Simulation summary

According to DD-PBE0 on HSE06 geometries, a platinum atom occupying a zirconium lattice site in monoclinic ZrO2 (space group P2_1/c, No. 14) (charge +2, spin 1, about C1 symmetry) (remark: a lower, rearranged state exists) has a net spin on all the O atoms of 1.47 electrons, a net spin on all the Pt atoms of 0.56 electrons and a net spin on all the Zr atoms of -0.02 electrons.